Simulation summary

Crystal, Space group, Case, measured, Method, Remark, Surface energy σ [J m⁻²]
trigonal PbCdSSe, P3m1, "(11-20) facet, film thickness 8.1 Å", -, PET-MAD-S 1.6 (machine-learned potential), -, 0.32
HfSiO4, I41/amd, "(110) surface, 7.0 Å film", -, LDA, doubtful: it includes the strain energy of another functional's geometry, 1.78
orthorhombic ZrGeSi, F222, "(110) facet, film thickness 4.4 Å", -, GGA-PBEsol, -, 1.64
Rh2O3, R-3c, "(0001) surface, 4.6 Å film", -, PET-OMAD-S+D3(BJ) (machine-learned potential), -, 1.78
trigonal ordered Cd0.5Hg0.5Se, P3m1, "(11-20) facet, film thickness 8.8 Å", -, GGA-PBE, -, 0.16
tetragonal Ta2NbC2Si, I4mm, "(110) facet, film thickness 6.6 Å", -, r²SCAN+rVV10, doubtful: it includes the strain energy of another functional's geometry, 2.03
L12 AuPd3, -, "(111) facet, film thickness 4.5 Å", -, GGA-PBE, doubtful: it includes the strain energy of another functional's geometry, 1.15
gallium-I, -, "(010) facet, film thickness 7.6 Å", Ga (Cmce): mean surface energy = 0.767 J/m² (283 to 293 K), GGA-PBE, doubtful: it includes the strain energy of another functional's geometry, 0.72
monoclinic RbAgHfTe3, P2_1/m, "(010) facet, film thickness 6.2 Å", -, PW91, doubtful: it includes the strain energy of another functional's geometry, 0.42
delta-WN, P-6m2, "(11-20) surface, 8.5 Å film", -, GGA-PBEsol, -, 2.04
hexagonal CaCuP, P6_3/mmc, "(11-20) facet, film thickness 8.0 Å", -, PET-OMat-S (machine-learned potential), -, 1.10
trigonal W2CO, P3m1, "(11-20) facet, film thickness 5.9 Å", -, r²SCAN, doubtful: it includes the strain energy of another functional's geometry, 1.15
vacancy-ordered double perovskite cesium hexabromoplatinate, Fm-3m, "(110) facet, film thickness 11.7 Å", -, r²SCAN, -, 0.13
rhombohedral strontium nitride fluoride, R-3m, "(11-20) facet, film thickness 5.7 Å", -, PET-MAD-S 1.6 (machine-learned potential), -, 1.15
rhombohedral B2NP, R3m, "(11-20) facet, film thickness 8.6 Å", -, LDA, -, 0.79
TaNbAsP, Imm2, "(100) surface, 8.3 Å film", -, LDA, -, 2.87
cubic cobalt, Fm-3m, "(111) facet, film thickness 14.2 Å", "Co (Fm-3m): mean surface energy = 2.282 J/m² (high temperature, near melting point)", GGA-PBE, -, 2.07
tetragonal AgCu2AuSn2, I4mm, "(100) facet, film thickness 4.2 Å", -, SevenNet-0 (machine-learned potential), -, 0.66
bcc Fe, Im-3m, "(110) surface, 3.9 Å film", "Fe (δ, Im-3m): mean surface energy = 2.08 J/m² (polycrystal)", GGA-PBEsol, -, 2.86
cubic cuprous oxide, Pn-3m, "(111) facet, film thickness 9.8 Å", -, PBE+D3, doubtful: it includes the strain energy of another functional's geometry, 1.09
orthorhombic TiAl2, Cmmm, "(010) facet, film thickness 18.2 Å", -, revPBE, doubtful: it includes the strain energy of another functional's geometry, 1.55
tetragonal Co2HfSi2, I4/mmm, "(100) facet, film thickness 7.4 Å", -, GGA-PBEsol, -, 2.89
CrB-type nickel monoboride, -, "(001) facet, film thickness 8.9 Å", -, PET-OMat-S (machine-learned potential), -, 2.41
ReFe3, P63/mmc, "(0001) surface, 8.0 Å film", -, SevenNet-l3i5 (machine-learned potential), -, 2.29